First-principles data

Calculations on a surface Al atom (bonded to 3 N, and to Cl of the adsorbate; 1.9 Å below the adsorbate-free surface's top heavy atom) beside reacted SiH2Cl2 (split into ClH2Si (on Al and F) and Cl (on Al)) on AlN(0001), with three F for every four top Al atoms (coverage 1.00 per nm²) with HSE06 ΔSCF on r2SCAN+rVV10 geometries (remark: its lab check passed, but had no case like this; the slab has an unscreened polarization field; the slab's own field lowers the top's lines by roughly 0.55 eV against the substrate's; other products may be lower) yield an aluminum 2p3/2 core-electron binding energy shift (ΔCEBE) from the same level in the substrate of 0.51 eV.
With r2SCAN ΔSCF on r2SCAN+rVV10 geometries, we obtain for an Al atom (bonded to 3 O, and to O of the surface) of intact adsorbed Al(OMe)3 on hydroxylated α-Al₂O₃(0001) surface with 15.3 bridging OH groups per nm² (at a coverage of 0.73/nm²) (remark: not checked against measurements) a core-level Al 2p3/2 binding-energy shift (relative to Al bonded to 3 O in gaseous Al(OMe)3) of -1.91 eV, an initial-state part of the Al 2p3/2 shift (relative to Al bonded to 3 O in gaseous Al(OMe)3) of -0.88 eV and a final-state (screening) part of the Al 2p3/2 shift (relative to Al bonded to 3 O in gaseous Al(OMe)3) of -1.03 eV.